| crystal | case | functional | remark | result |
|---|---|---|---|---|
| α-cristobalite SiO2(101) surface with 4.9 single silanol groups per nm² | ordered monolayer of the silanetriol C2H8O3Si (O-H* + R-Si(OH)3 → O-Si(OH)2R* + H2O, R = ethyl), 2.45 molecules per nm², 1 per cell | r²SCAN+rVV10 on rev-vdW-DF2 geometries | not checked against measurements; the silanes aren't cross-linked | SAM formation energy per molecule vs the unfunctionalized surface and gas-phase precursor (negative if exothermic) -0.98 eV |
| polar orthorhombic (Pca21) ZrO2 with Sc on 6.25% of the cation sites and Ta on 6.25% of the cation sites | stress-free, one quasi-random Zr28Sc2Ta2O64 cell, single domain, axis 1 the long one and 3 along the polarization as counted from fluorite | r²SCAN+rVV10 | - | frozen-ion piezoelectric stress coefficient e33 0.66 C/m²; ionic contribution to the piezoelectric coefficient e33 -2.30 C/m²; clamped-ion component C33 of the elastic tensor 427 GPa |
| pair of neutral Si and Sn atoms in vacuum | lowest electronic state found, relative to the separate atoms | scalar-relativistic LDA | not checked against measurements | pair interaction energy at an interatomic distance of 1.3 Å 28.97 eV; pair interaction energy at an interatomic distance of 1.4 Å 18.46 eV; pair interaction energy at an interatomic distance of 1.5 Å 11.23 eV; pair interaction energy at an interatomic distance of 1.6 Å 6.219 eV; pair interaction energy at an interatomic distance of 1.8 Å 0.459 eV; pair interaction energy at an interatomic distance of 2 Å -1.967 eV |
| symmetric W(110)/a-HfO2/W(110) capacitor structure | interface 2 | LAK | one small model of the interface; the same calculation in HSE06 failed its lab check on electron barriers | E_F − E_VBM of the oxide 3.39 eV |
| amorphous ternary oxide containing indium and gallium in a mole ratio of 1 to 5 | In atom (bonded to 6 O; 2.57 Å from the defect) at interstitial H (charge -1; as a hydroxyl; nearest metals Ga at 2.5 Å, In at 2.6 Å, Ga at 2.7 Å, Ga at 3.0 Å and Ga at 3.1 Å) | r2SCAN | such values missed their lab check, which had only other elements; a learned potential made the glass; metals trap two of the electrons, and in HSE06 such forms are almost never as stable as charge +1 | nuclear quadrupole interaction constant C_Q(¹¹⁵In) 55 MHz; η (EFG) 0.55 |
| Ir(111), with a quarter layer of O in fcc hollows (2×2) | Cl atom (bonded to Ti; one of 2 alike) of intact adsorbed TiCl4, coverage 0.98 per nm² | r²SCAN+rVV10 | - | internuclear distance of the chlorine-titanium bond 2.22 angstrom; height h above the top non-H atom of the adsorbate-free slab 2.1 angstrom |
| allyl cation formation by electron impact in the gas phase (e + In(C3H5) → C3H5⁺ + In + 2e) | - | B2GP-PLYP-D3(BJ)//ωB97X-D3(BJ) | not checked against measurements; a structure keeps a stray imaginary mode | thermodynamic threshold (T = 0 K) 9.95 eV |
| perovskite polymorph of NaTaO3 | (001) film at 0% biaxial strain, space group Pnma, pseudocubic axes a ≤ b, single domain at 0 K and fixed strain | LDA | the same calculation in r2SCAN+rVV10 missed its lab check; the soft mode is very sensitive to the pseudopotentials | cross-plane relative permittivity ε_r from the D–E chord between ±1 MV/cm 99.2; out-of-plane ΔP at 1 MV/cm 8.70 μC/cm²; electrostatic energy density stored at 1 MV/cm along the film normal 4.16 J/cm³ |